Computed values

| Crystal | Space group | Functional | Volume [Å³ per atom] |
|---|---|---|---|
| Ir₄Ga₈Si | Cmce, #64 | r²SCAN | 16 |
| NiAu₂O₄ | I4/mmm, #139 | r²SCAN+U | 15 |